Relaxed structures from a DFT study of S on C's site at the Si core of the 90° Shockley partial in SiC (F-43m)

They can include metastable forms and reference structures, such as a clean host or a free molecule. Learned potentials proposed many of the starting structures, and made any amorphous part.

The defect in the dipole's cell (C287SSi288, charge +1, net moment 1 μB), relaxed in r2SCAN:
576
Lattice="15.0888 -15.1411 0.0158 16.9147 15.1411 -0.0209 0 0 12.3218" pbc="T T T"
Si 17.449 -12.275 0.015
C 12.052 -10.414 0.011
Si 13.834 -9.776 0.01
C 8.446 -7.893 0.025
C 13.822 -7.882 0.007
Si 15.607 -7.252 0.006
C 15.645 -5.362 0.006
C 20.926 -5.382 0.005
Si 22.699 -4.787 0.022
Si 6.591 -4.708 0.023
Si 12.1 -4.718 0.004
Si 17.434 -4.732 0.003
C 22.752 -2.902 0.024
C 27.84 -2.918 0.008
C 6.515 -2.803 0.027
C 12.218 -2.824 0.012
C 17.543 -2.845 0.002
Si 2.825 -2.19 0.039
Si 14.057 -2.193 0.008
C 2.601 -0.304 0.037
C 14.308 -0.311 0.007
Si 0.793 0.328 0.008
Si 6.055 0.392 0.04
C 16.285 2.213 -0.001
C 27.266 2.156 0.006
Si 18.085 2.841 -0.005
Si 29.039 2.83 -0.005
Si 12.832 2.901 0
C 18.156 4.733 0.001
C 23.55 4.676 0.031
C 12.868 4.765 0.005
Si 19.951 5.349 0.006
Si 25.352 5.317 0.009
Si 14.632 5.377 0.003
C 9.339 7.242 -0.003
C 14.634 7.255 0.006
C 19.964 7.251 0.003
Si 11.103 7.852 0.02
Si 16.397 7.885 0.001
Si 21.751 7.873 0.011
C 11.079 9.714 0.047
C 16.356 9.773 -0.003
C 21.726 9.786 -0.002
Si 12.823 10.354 0.006
Si 18.115 10.402 -0.003
C 18.005 12.295 -0.008
Si 14.461 12.907 -0.016
Si 10.929 0.503 0.138
Si 23.544 2.749 0.066
Si 24.52 -2.326 0.17
C 25.055 -0.502 0.606
Si 8.824 0.509 1.165
C 26.587 -0.495 1.317
C 9.408 -2.731 1.445
C 13.048 -12.934 1.547
C 14.736 -10.404 1.549
C 20.029 -10.362 1.531
Si 16.502 -9.766 1.548
C 11.13 -7.886 1.548
C 16.49 -7.883 1.545
C 21.775 -7.881 1.537
Si 12.931 -7.253 1.548
Si 18.26 -7.248 1.543
C 12.968 -5.352 1.549
C 18.293 -5.369 1.543
C 7.548 -5.298 1.547
Si 20.067 -4.752 1.545
Si 9.368 -4.662 1.507
Si 14.777 -4.728 1.547
C 20.152 -2.87 1.54
Si 16.706 -2.203 1.541
Si 11.352 -2.146 1.529
C 22.174 -0.384 1.49
C 16.945 -0.317 1.527
Si 18.768 0.311 1.498
Si 30.163 0.314 1.513
C 3.258 2.234 1.533
C 13.652 2.221 1.541
C 18.965 2.199 1.529
C 8.452 2.319 1.464
Si 20.797 2.801 1.534
Si 4.979 2.915 1.52
Si 15.432 2.851 1.541
Si 10.206 2.951 1.525
C 15.497 4.737 1.542
C 20.848 4.708 1.543
C 26.245 4.662 1.542
C 10.22 4.796 1.538
Si 6.697 5.406 1.507
Si 11.992 5.382 1.545
Si 17.276 5.366 1.542
C 17.289 7.259 1.542
Si 13.746 7.872 1.548
Si 19.067 7.887 1.541
C 13.709 9.748 1.549
C 19.036 9.787 1.537
Si 15.455 10.393 1.538
Si 20.81 10.427 1.541
C 15.358 12.279 1.526
Si 17.088 12.932 1.53
C 16.877 14.823 1.521
Si 14.807 -12.291 1.551
Si 11.129 -9.805 1.553
Si 23.545 -7.292 1.55
Si 7.543 -7.24 1.563
C 23.54 -5.446 1.559
Si 25.289 -4.839 1.625
C 3.814 -2.81 1.559
C 14.889 -2.837 1.551
Si 21.925 -2.273 1.554
Si 26.959 -2.331 1.555
Si 5.598 -2.137 1.6
C 5.333 -0.251 1.62
C 11.764 -0.296 1.589
Si 13.513 0.332 1.56
Si 3.469 0.353 1.568
Si 26.266 2.723 1.553
Si 22.654 5.322 1.568
C 11.987 7.243 1.557
C 22.666 7.25 1.55
C 25.26 -2.997 1.715
C 24.385 2.105 1.657
Si 23.92 0.229 1.87
C 9.096 -0.274 2.893
Si 8.609 -2.098 3.02
C 29.271 -0.336 3.011
Si 21.343 0.267 3.019
Si 27.395 0.263 2.963
Si 7.581 2.953 3.014
C 7.58 4.803 3.042
C 15.711 -12.924 3.089
Si 17.458 -12.28 3.093
C 12.049 -10.422 3.089
C 17.393 -10.399 3.087
Si 13.831 -9.78 3.088
Si 19.146 -9.754 3.081
C 8.443 -7.885 3.096
C 13.823 -7.886 3.086
C 19.13 -7.886 3.082
Si 15.608 -7.254 3.085
Si 20.894 -7.271 3.08
Si 10.236 -7.233 3.084
C 15.647 -5.366 3.084
C 20.903 -5.416 3.085
C 10.255 -5.299 3.07
Si 22.668 -4.846 3.092
Si 12.084 -4.703 3.086
Si 17.434 -4.734 3.083
Si 6.648 -4.647 3.095
C 22.675 -3.021 3.09
C 27.841 -2.905 3.103
C 12.169 -2.805 3.095
C 17.542 -2.848 3.08
C 6.645 -2.671 3.094
Si 2.849 -2.195 3.09
Si 14.036 -2.19 3.09
Si 19.33 -2.223 3.077
C 2.616 -0.304 3.088
C 14.306 -0.308 3.11
C 19.552 -0.335 3.056
Si 0.811 0.328 3.071
Si 16.115 0.324 3.085
Si 10.876 0.352 3.091
C 11.019 2.24 3.059
C 16.291 2.212 3.078
C 21.662 2.156 3.096
C 27.241 2.161 3.065
C 5.823 2.357 3.069
Si 18.092 2.84 3.073
Si 29.027 2.819 3.061
Si 12.797 2.857 3.076
C 12.848 4.736 3.083
C 18.161 4.735 3.079
C 23.546 4.68 3.129
Si 25.352 5.323 3.087
Si 9.344 5.402 3.073
Si 14.621 5.363 3.082
Si 19.957 5.354 3.083
C 14.628 7.244 3.085
C 9.337 7.253 3.082
C 19.976 7.264 3.081
Si 11.106 7.847 3.102
Si 16.393 7.88 3.081
Si 21.769 7.9 3.085
C 11.088 9.698 3.13
C 16.355 9.77 3.077
C 21.759 9.829 3.076
Si 12.822 10.357 3.095
Si 18.116 10.405 3.074
C 18.014 12.297 3.065
Si 14.453 12.916 3.056
Si 6.013 0.512 3.219
Si 23.532 2.753 3.186
Si 24.355 -2.35 3.267
C 23.845 -0.516 3.731
Si 8.111 0.517 4.248
C 22.307 -0.504 4.405
C 26.731 -0.382 4.548
C 8.442 2.322 4.549
C 13.034 -12.938 4.622
Si 14.801 -12.296 4.627
C 14.732 -10.408 4.628
C 20.028 -10.359 4.63
Si 11.148 -9.783 4.628
Si 16.5 -9.769 4.627
C 11.14 -7.874 4.621
C 16.487 -7.886 4.626
C 21.777 -7.879 4.621
Si 18.258 -7.252 4.623
Si 23.546 -7.282 4.637
Si 7.542 -7.241 4.633
Si 12.936 -7.249 4.624
C 12.973 -5.352 4.619
C 18.287 -5.375 4.624
C 23.542 -5.429 4.645
C 7.548 -5.302 4.634
Si 20.061 -4.766 4.623
Si 9.365 -4.665 4.623
Si 14.78 -4.728 4.622
C 20.138 -2.894 4.621
C 3.797 -2.83 4.622
C 14.897 -2.841 4.62
C 9.402 -2.732 4.62
Si 21.907 -2.33 4.612
Si 26.954 -2.274 4.633
Si 16.709 -2.203 4.619
Si 5.562 -2.139 4.599
Si 11.309 -2.149 4.647
C 16.948 -0.318 4.62
Si 3.408 0.344 4.644
Si 13.452 0.344 4.644
Si 18.749 0.314 4.602
Si 30.142 0.311 4.57
C 3.252 2.233 4.622
C 13.643 2.224 4.62
C 18.953 2.205 4.617
Si 15.431 2.848 4.617
Si 20.778 2.816 4.62
Si 26.337 2.802 4.637
Si 4.975 2.92 4.618
Si 10.201 2.906 4.597
C 15.495 4.736 4.621
C 20.841 4.718 4.627
C 26.279 4.706 4.62
C 10.217 4.768 4.609
Si 22.646 5.334 4.65
Si 6.698 5.405 4.593
Si 11.986 5.372 4.626
Si 17.276 5.363 4.619
C 11.986 7.235 4.638
C 17.288 7.255 4.62
C 22.664 7.257 4.63
Si 13.746 7.866 4.627
Si 19.066 7.882 4.62
C 13.712 9.74 4.628
C 19.032 9.78 4.614
Si 15.454 10.394 4.615
Si 20.805 10.418 4.609
C 15.358 12.285 4.601
Si 17.09 12.933 4.598
C 16.879 14.825 4.582
Si 25.298 -4.827 4.684
C 25.275 -2.977 4.74
C 5.157 -0.278 4.68
C 11.585 -0.267 4.691
C 24.557 2.138 4.74
Si 24.986 0.255 4.954
C 7.822 -0.278 5.969
Si 21.515 0.256 6.048
C 10.274 -5.33 6.148
C 6.518 -2.804 6.148
C 12.22 -2.824 6.147
Si 2.828 -2.191 6.147
Si 8.326 -2.123 6.083
C 19.639 -0.339 6.102
C 29.356 -0.34 6.126
Si 27.562 0.262 6.082
C 21.692 2.155 6.138
C 5.875 2.268 6.143
Si 7.594 2.944 6.1
C 7.58 4.794 6.128
Si 9.347 5.391 6.147
C 18.007 12.295 6.142
Si 14.461 12.907 6.143
C 15.703 -12.923 6.17
Si 17.449 -12.275 6.169
C 12.052 -10.414 6.171
C 17.392 -10.393 6.168
Si 13.833 -9.776 6.17
Si 19.145 -9.739 6.163
C 8.446 -7.894 6.17
C 13.822 -7.882 6.167
C 19.136 -7.869 6.164
Si 15.607 -7.252 6.166
Si 20.905 -7.253 6.162
Si 10.245 -7.246 6.161
C 15.645 -5.362 6.165
C 20.926 -5.382 6.167
Si 22.699 -4.787 6.183
Si 6.592 -4.708 6.161
Si 12.1 -4.719 6.159
Si 17.434 -4.732 6.163
C 22.752 -2.902 6.185
C 27.84 -2.918 6.169
C 17.543 -2.845 6.161
Si 14.059 -2.193 6.156
Si 19.341 -2.221 6.153
C 2.599 -0.305 6.188
C 14.308 -0.311 6.161
Si 0.792 0.328 6.161
Si 16.107 0.326 6.15
Si 6.05 0.39 6.16
C 16.285 2.213 6.158
C 27.266 2.156 6.166
C 11.079 2.349 6.152
Si 23.544 2.749 6.225
Si 18.085 2.841 6.155
Si 29.039 2.83 6.154
Si 12.835 2.903 6.159
C 18.156 4.734 6.162
C 23.55 4.676 6.188
C 12.869 4.766 6.166
Si 19.951 5.349 6.165
Si 25.352 5.316 6.162
Si 14.633 5.378 6.163
C 9.339 7.243 6.158
C 14.635 7.255 6.167
C 19.965 7.251 6.163
Si 11.103 7.853 6.18
Si 16.397 7.885 6.16
Si 21.751 7.873 6.165
C 11.079 9.714 6.208
C 16.357 9.773 6.157
C 21.727 9.786 6.156
Si 12.823 10.354 6.167
Si 18.115 10.403 6.151
Si 24.52 -2.326 6.331
Si 10.936 0.506 6.29
C 25.055 -0.502 6.767
Si 8.839 0.524 7.306
Si 5.449 -2.073 7.515
C 26.587 -0.495 7.478
C 9.461 -2.737 7.581
C 8.457 2.322 7.625
C 13.048 -12.934 7.707
Si 14.806 -12.291 7.71
C 14.735 -10.404 7.709
C 20.029 -10.367 7.693
Si 11.129 -9.807 7.713
Si 16.501 -9.766 7.707
C 11.13 -7.887 7.706
C 16.489 -7.882 7.706
C 21.775 -7.882 7.699
Si 7.55 -7.278 7.71
Si 12.931 -7.254 7.707
Si 23.545 -7.293 7.711
Si 18.26 -7.248 7.705
C 12.969 -5.351 7.706
C 18.292 -5.368 7.704
C 23.54 -5.447 7.72
C 7.559 -5.326 7.69
Si 20.067 -4.752 7.706
Si 9.39 -4.675 7.666
Si 14.778 -4.727 7.706
C 20.151 -2.87 7.701
C 3.776 -2.823 7.703
C 14.89 -2.835 7.706
Si 21.924 -2.273 7.715
Si 26.96 -2.331 7.716
Si 16.707 -2.201 7.699
Si 11.415 -2.141 7.671
C 22.173 -0.384 7.65
C 11.781 -0.287 7.746
C 16.945 -0.317 7.686
Si 13.529 0.338 7.717
Si 18.768 0.31 7.658
Si 30.163 0.314 7.672
Si 3.445 0.366 7.717
C 3.252 2.239 7.693
C 13.659 2.226 7.701
C 18.965 2.198 7.689
Si 26.266 2.721 7.712
Si 20.796 2.798 7.695
Si 4.978 2.909 7.677
Si 15.437 2.853 7.701
Si 10.212 2.957 7.683
C 15.499 4.739 7.703
C 20.846 4.704 7.704
C 26.244 4.661 7.699
C 10.222 4.8 7.699
Si 22.652 5.311 7.726
Si 6.696 5.405 7.668
Si 11.994 5.385 7.705
Si 17.277 5.365 7.702
C 11.988 7.245 7.717
C 22.664 7.238 7.708
C 17.288 7.258 7.702
Si 13.747 7.873 7.708
Si 19.064 7.881 7.699
C 13.71 9.749 7.71
C 19.033 9.783 7.697
Si 15.456 10.394 7.698
Si 20.803 10.41 7.684
C 15.362 12.28 7.685
Si 17.092 12.933 7.684
C 16.88 14.823 7.679
Si 25.289 -4.839 7.786
C 5.302 -0.234 7.752
C 24.384 2.104 7.817
C 25.26 -2.997 7.876
Si 23.919 0.228 8.031
C 9.153 -0.213 9.055
Si 27.396 0.263 9.124
C 12.048 -10.422 9.25
C 17.391 -10.397 9.248
Si 13.831 -9.78 9.249
Si 19.146 -9.755 9.242
C 13.821 -7.885 9.247
C 19.13 -7.887 9.243
Si 15.607 -7.253 9.246
Si 20.894 -7.272 9.241
Si 10.241 -7.243 9.245
C 15.646 -5.365 9.245
C 20.902 -5.417 9.246
C 10.262 -5.304 9.231
Si 12.097 -4.705 9.247
Si 17.433 -4.733 9.244
C 17.539 -2.847 9.241
Si 19.329 -2.223 9.238
Si 8.985 -2.008 9.175
C 2.615 -0.298 9.25
C 19.55 -0.336 9.217
C 29.273 -0.336 9.172
Si 0.805 0.33 9.232
Si 16.119 0.325 9.246
Si 21.342 0.266 9.18
C 16.292 2.213 9.239
C 27.241 2.161 9.226
C 5.823 2.34 9.229
C 11.036 2.261 9.221
Si 18.092 2.837 9.234
Si 29.027 2.819 9.222
Si 12.811 2.869 9.237
Si 7.582 2.95 9.173
C 12.853 4.743 9.244
C 18.158 4.731 9.24
C 7.579 4.799 9.202
Si 19.952 5.342 9.244
Si 25.354 5.312 9.248
Si 9.344 5.402 9.234
Si 14.625 5.367 9.243
C 14.629 7.247 9.246
C 19.965 7.25 9.242
C 9.337 7.252 9.243
Si 16.394 7.881 9.242
Si 21.755 7.857 9.246
C 16.356 9.771 9.238
C 21.734 9.796 9.237
Si 18.116 10.404 9.235
C 18.013 12.296 9.226
Si 14.456 12.917 9.217
C 15.709 -12.923 9.25
Si 17.454 -12.274 9.253
C 8.446 -7.897 9.257
Si 6.642 -4.952 9.255
Si 22.668 -4.846 9.253
C 22.675 -3.021 9.251
C 27.843 -2.904 9.264
C 12.19 -2.804 9.257
S 6.682 -2.636 9.262
Si 2.834 -2.184 9.251
Si 14.052 -2.187 9.251
C 14.313 -0.305 9.272
Si 10.929 0.391 9.254
C 21.661 2.153 9.258
Si 23.531 2.749 9.347
C 23.546 4.675 9.29
Si 11.106 7.847 9.263
C 11.088 9.698 9.29
Si 12.822 10.357 9.256
Si 24.355 -2.35 9.428
Si 6.008 0.494 9.372
C 23.845 -0.517 9.892
Si 8.117 0.513 10.417
C 22.307 -0.504 10.566
C 26.731 -0.382 10.71
Si 30.142 0.311 10.732
C 8.439 2.318 10.708
C 16.881 14.826 10.746
C 13.034 -12.937 10.784
Si 14.8 -12.296 10.79
C 14.731 -10.407 10.79
C 20.029 -10.364 10.79
Si 11.148 -9.784 10.791
Si 16.499 -9.769 10.789
C 11.139 -7.874 10.785
C 16.486 -7.885 10.787
C 21.777 -7.881 10.781
Si 7.549 -7.278 10.808
Si 18.257 -7.252 10.783
Si 23.546 -7.282 10.799
Si 12.936 -7.249 10.787
C 12.974 -5.351 10.784
C 18.287 -5.375 10.785
C 23.542 -5.43 10.806
C 7.56 -5.329 10.813
Si 20.06 -4.766 10.784
Si 25.298 -4.827 10.845
Si 9.386 -4.676 10.786
Si 14.781 -4.728 10.785
C 20.137 -2.894 10.782
C 3.755 -2.841 10.801
C 14.896 -2.84 10.787
C 9.452 -2.731 10.801
Si 21.907 -2.33 10.773
Si 26.954 -2.274 10.793
Si 16.709 -2.202 10.783
Si 11.366 -2.143 10.828
C 16.948 -0.318 10.783
Si 13.466 0.348 10.811
Si 18.749 0.314 10.765
Si 3.387 0.36 10.815
C 3.247 2.24 10.784
C 13.648 2.227 10.782
C 18.953 2.203 10.779
Si 15.434 2.849 10.779
Si 20.777 2.813 10.782
Si 26.336 2.801 10.8
Si 4.975 2.915 10.781
Si 10.202 2.907 10.76
C 15.496 4.737 10.783
C 20.839 4.714 10.789
C 26.279 4.706 10.785
C 10.216 4.768 10.77
Si 22.645 5.323 10.814
Si 6.698 5.403 10.754
Si 11.987 5.373 10.787
Si 17.276 5.362 10.781
C 11.986 7.236 10.799
C 22.661 7.246 10.795
C 17.286 7.254 10.782
Si 13.746 7.867 10.788
Si 19.062 7.876 10.784
C 13.712 9.741 10.789
C 19.029 9.776 10.775
Si 15.455 10.395 10.777
Si 20.797 10.402 10.788
C 15.36 12.285 10.763
Si 17.092 12.934 10.765
C 25.275 -2.977 10.901
C 11.604 -0.26 10.856
C 5.14 -0.249 10.868
C 24.556 2.137 10.902
Si 5.404 -2.07 11.017
Si 24.986 0.255 11.115
C 7.821 -0.281 12.121
Si 21.515 0.256 12.21
Si 27.562 0.262 12.243
C 15.703 -12.923 12.332
C 17.392 -10.393 12.33
Si 19.145 -9.739 12.324
C 19.136 -7.869 12.324
Si 20.905 -7.253 12.322
Si 10.245 -7.246 12.327
C 10.274 -5.329 12.314
Si 19.341 -2.221 12.314
Si 8.326 -2.126 12.265
C 19.64 -0.339 12.264
C 29.356 -0.34 12.288
Si 16.107 0.325 12.315
C 21.692 2.155 12.3
C 5.875 2.269 12.309
C 11.076 2.347 12.314
Si 7.593 2.943 12.264
C 7.58 4.793 12.288
Si 9.346 5.391 12.309
